Simulation summary

a collision-limit estimate on ωB97M(2)//PBE0-D3(BJ) gives the gas-phase reaction AlMe2(NEtMe) → AlMe2 + NEtMe (remark: not checked against measurements) a log10 of an upper bound on the high-pressure rate constant in s⁻¹ at 200 °C of -24.8, a log10 of an upper bound on the high-pressure rate constant in s⁻¹ at 300 °C of -17.1 and a log10 of an upper bound on the high-pressure rate constant in s⁻¹ at 400 °C of -11.7.
r²SCAN on r²SCAN+rVV10 geometries gives C replacing N at the 180° (21-30) DW in wurtzite-phase AlN (defect of charge -1, one per 83 Å² of domain wall, +4% biaxial strain at right angles to the polar axis, IDB* advancing by moving its pre-existing kinks (one every 2½ cells)) (remark: not checked against measurements; uncorrected for its images' field, which can attract the wall) a barrier to the wall stepping through the defect in the more favorable direction of 0.521 eV, an activation energy for the domain wall to step through the defect (harder direction) of 0.523 eV, an overall energy barrier for the domain wall to pass the defect, easier direction of 0.734 eV and a largest overall uphill energy for the domain wall to get past the defect, harder of the two directions of 0.746 eV.
scalar-relativistic r²SCAN gives an isolated pair of neutral Al and Sr atoms (lowest electronic state found, positive if the Sr end is positive) an electric dipole moment at an internuclear distance of 1.8 Å of 7.23 D, an electric dipole moment at an internuclear distance of 2 Å of 1.68 D, an electric dipole moment at an internuclear distance of 2.2 Å of 2.68 D, an electric dipole moment at an internuclear distance of 2.4 Å of 3.79 D, an electric dipole moment at an internuclear distance of 2.6 Å of 4.67 D and an electric dipole moment at an internuclear distance of 2.8 Å of 5.31 D.
r²SCAN+rVV10 gives the reaction Si-C + H2O → Si-OH + H-C of one molecule with one Si-C bond in OSG (SiCOH) with a Si-CH2-Si to Si-O-Si ratio of 1:3 (Si32C16O48H32 cell) (minimum encountered when sampling such bonds) (remark: barely checked against measurements; the glass is a bond-switching model; probably about 0.2 eV too low, to judge by coupled cluster on molecules) a TS energy (relative to the isolated molecule and bare glass) of 1.47 eV.